Computed values

At the TASK level, In on Al's site near the interface of Al2O3 on As-terminated In0.5Ga0.5As(001) (in amorphous Al2O3, 5.1 Å from interface 1, where the upper (001) face of In0.5Ga0.5As, terminated by As, meets Al2O3, with 5 bonds to O) (remark: one site in one model; includes a wider rearrangement of the stack; not converged with the cell's size; the same calculation in HSE06 missed its lab check) shows a 0/-2 CTL relative to the In0.5Ga0.5As VBM of 0.79 eV.